First-principles data

Q: What does r²SCAN+rVV10 give for an F atom (in F2N; bonded to N; F-N 1.44 Å) of reacted NF3 (split into F2N (on N) and F (on Hf)) on aminated m-HfO2(001) surface with bridging NH2 and bridging OH coverages of 3.8 and 3.8 nm⁻², respectively (adsorbate coverage of 0.95 per nm²) (remark: the surface is metastable, as it has a lower form; other products may be lower)?
A: The vertical offset Δz from the highest non-H atom of the pre-adsorption surface is 3.3 angstrom.